Simulation summary

non-crystalline Al₅₀N₅₀, aluminum self-interstitial, mean over sites by DFT (r2SCAN) (remark: the same calculation in HSE06 failed its lab check in oxides; a learned potential made the glass) → (+3/+2) triple donor level above the valence band 1.51 eV, (+2/+1) double donor level above the valence band 1.48 eV, (+3/+1) transition level above the valence band 1.50 eV
a-Co₆₈W₁₃P₁₉ by DFT (r2SCAN) (remark: a learned potential made the glass; this method failed its lab check) → phonon contribution to the thermal conductivity at room temperature 0.69 W/(m·K)
amorphous Y64Hf36 oxide by r²SCAN+rVV10 (remark: a learned potential made the glass; this method failed its lab check; its conductivities tend to be low) → vibrational thermal conductivity at 100 K in the Allen–Feldman model 0.458 W/(m·K), vibrational thermal conductivity at 150 K in the Allen–Feldman model 0.626 W/(m·K), vibrational thermal conductivity at 200 K in the Allen–Feldman model 0.741 W/(m·K), vibrational thermal conductivity at 250 K in the Allen–Feldman model 0.819 W/(m·K), vibrational thermal conductivity at 400 K in the Allen–Feldman model 0.936 W/(m·K), vibrational thermal conductivity at 500 K in the Allen–Feldman model 0.970 W/(m·K)
non-crystalline 52.5HfO₂·25Al₂O₃·22.5ZrO₂ by r²SCAN+rVV10 (remark: a learned potential made the glass) → mass density ρm 6.667 g cm⁻³, modulus of elasticity in tension 148.076 GPa, average cation CN 5.791, average bond distance 2.022 Å, ΔE_form -3.532 eV/atom